Compound  Symmetry  observed  Method  Result
K₂Rb₂SeSO₆  P3m1  -  r2SCAN  volumetric mass density 3.190 g cm⁻³; average nearest-neighbour interatomic distance 2.050 Å; lattice parameter a 6.125 Å; lattice constant c 7.308 Å; mean separation ⟨d⟩ between potassium and its 6 closest neighbors 2.864 Å; mean separation ⟨d⟩ between rubidium and its 6 closest neighbors 3.017 Å
ordered Mg₀.₇₅Zn₀.₂₅SiAs₂  P1  -  r2SCAN  volumetric mass density 3.836 g cm⁻³; average nearest-neighbour interatomic distance 2.401 Å; lattice parameter a 6.575 Å; unit cell dimension b 6.833 Å; lattice constant c 8.191 Å; mean separation ⟨d⟩ between magnesium and its 4 closest neighbors 2.603 Å
BaRaPdO3  C2/c  -  r2SCAN  volumetric mass density 7.875 g cm⁻³; average nearest-neighbour interatomic distance 2.278 Å; lattice parameter a 5.698 Å; unit cell dimension b 13.47 Å; lattice constant c 5.698 Å; conventional unit cell angle β 92.90 °
niobium gallium carbide Nb₂GaC  R3̄m  Nb2GaC (P63/mmc): density 7.73 g/cm³ (theoretical density from lattice parameters)  r2SCAN  volumetric mass density 7.607 g cm⁻³; average nearest-neighbour interatomic distance 2.347 Å; lattice parameter a 3.149 Å; lattice constant c 20.41 Å; shortest interatomic distance involving Ga 2.856 Å
yttrium niobium oxide YNbO₄  Cmmm  YNbO4 (β-fergusonite, C2/c): density 5.57 g/cm³ (calculated from cell)  HSE06  volumetric mass density 5.178 g cm⁻³; average nearest-neighbour interatomic distance 2.013 Å; lattice parameter a 6.881 Å; unit cell dimension b 7.118 Å; lattice constant c 3.219 Å; mean distance d_avg of the 6 nearest atoms from the Y site 2.239 Å
Al₆N₂P₂SbAs  P1  -  r2SCAN  volumetric mass density 3.468 g cm⁻³; average nearest-neighbour interatomic distance 2.098 Å; lattice parameter a 6.348 Å; unit cell dimension b 6.351 Å; lattice constant c 6.458 Å; mean separation ⟨d⟩ between antimony and its 4 closest neighbors 2.575 Å
lanthanum yttrium indium sulfide La₃YIn₄S₁₂  Pm  -  r2SCAN  volumetric mass density 4.827 g cm⁻³; average nearest-neighbour interatomic distance 2.637 Å; lattice parameter a 6.616 Å; unit cell dimension b 9.631 Å; lattice constant c 7.287 Å; conventional unit cell angle β 90.33 °
In₄P₂BiSb  P3m1  -  r2SCAN  volumetric mass density 5.702 g cm⁻³; average nearest-neighbour interatomic distance 2.648 Å; lattice parameter a 4.422 Å; lattice constant c 14.65 Å; mean distance d_avg of the 4 nearest atoms from the Bi site 2.860 Å
niobium nickel silicide NbNi₂Si₂  I4/mmm  -  r2SCAN  volumetric mass density 6.934 g cm⁻³; average nearest-neighbour interatomic distance 2.343 Å; lattice parameter a 3.586 Å; lattice constant c 9.926 Å; mean distance d_avg of the 16 nearest atoms from the Nb site 2.923 Å
WMo₅ intermetallic  Cmmm  -  r2SCAN  volumetric mass density 11.71 g cm⁻³; average nearest-neighbour interatomic distance 2.729 Å; lattice parameter a 4.463 Å; unit cell dimension b 9.471 Å; lattice constant c 4.453 Å; mean distance d_avg of the 8 nearest atoms from the W site 2.732 Å
niobium vanadium carbide NbV₂C₂  R3̄m  -  r2SCAN  volumetric mass density 6.532 g cm⁻³; average nearest-neighbour interatomic distance 2.058 Å; lattice parameter a 3.022 Å; lattice constant c 21.10 Å; mean distance d_avg of the 6 nearest atoms from the Nb site 2.234 Å
ZrRu2Si  Fm-3m  -  r2SCAN  volumetric mass density 9.042 g cm⁻³; average nearest-neighbour interatomic distance 2.676 Å; lattice parameter a 6.181 Å; mean distance d_avg of the 8 nearest atoms from the Zr site 2.676 Å